Computed values

crystal; system; functional; result
β-Ga2O3; (F_O + Sn_Ga) complex, net charge 0, O and Ga sites with O–Ga bond lengths of 1.84–1.94 Å (×3) and 1.94–2.07 Å (×6) respectively; DFT-r2SCAN; "Bader effective charge of an individual Ga atom at a distance of 2.2 Å from the defect center 1.86 e; Bader effective charge of an individual Ga atom at a distance of 2.3 Å from the defect center 2.00 e; Bader effective charge of an individual O atom at a distance of 2.4 Å from the defect center -1.31 e; Bader effective charge of an individual O atom at a distance of 2.6 Å from the defect center -1.31 e; mean Bader charge on 2 O atoms at 2.9 Å from the defect centre -1.31 e; mean Bader charge on 3 O atoms at 3.0 Å from the defect centre -1.30 e"
GaN; (Sc_Ga + N_i) complex, q = -1; DFT-r2SCAN; "Bader effective charge of an individual Ga atom at a distance of 2.8 Å from the defect center 1.63 e; Bader effective charge of an individual N atom at a distance of 2.9 Å from the defect center -1.67 e; Bader effective charge of an individual Ga atom at a distance of 3.0 Å from the defect center 1.61 e; mean Bader charge on 2 N atoms at 3.2 Å from the defect centre -1.61 e; Bader effective charge of an individual N atom at a distance of 3.3 Å from the defect center -1.61 e; Bader effective charge of an individual Ga atom at a distance of 3.9 Å from the defect center 1.60 e"